Computed values

Hg3S2Te in I-4m2 was studied in PET-OMat-S (machine-learned potential), where its V/N equals 30.1 Å3/atom. Within hybrid DFT (HSE06), A15 Nb$_{3}$Au is found to have a lowest Γ-point phonon frequency excluding acoustic modes (imaginary reported as negative) of 71.50 cm⁻¹. Within DFT-PBEsol, Rb$_{2}$LiAlCl$_{6}$ in Fm$\bar{3}$m, cubic is found to have a Poisson's ratio (Voigt–Reuss–Hill average) of 0.261, a v$_{L}$ (polycrystal) of 3.985 km s⁻¹, a speed of sound (shear waves, polycrystal) of 2.265 km s⁻¹ and a Θ$_{D}$ (elastic) of 262.0 K. Within hybrid DFT (HSE06), Be$_{2}$ZnHgS$_{4}$ in P$\bar{4}$2m, tetragonal (-1% (001) biaxial strain) is found to have a V/N of 18.0 Å3/atom. Within HSE12s, Zr2PdAuCu2In2 in P-4m2 is found to have a V/N of 17.6 Å3/atom. CdHgZn2Te4 in Cm was studied in SevenNet-0 (machine-learned potential), where its B$_{0}$ equals 38 GPa. ScAlN2 in R3m (+1% uniaxial strain along [0001]) was studied in PET-MAD-S 1.6 (machine-learned potential), where its V/N equals 12.5 Å3/atom. TiAlSe in P4/nmm, tetragonal was studied in DFT (r2SCAN), where its lowest Γ-point phonon frequency excluding acoustic modes (imaginary reported as negative) equals 112.4 cm⁻¹.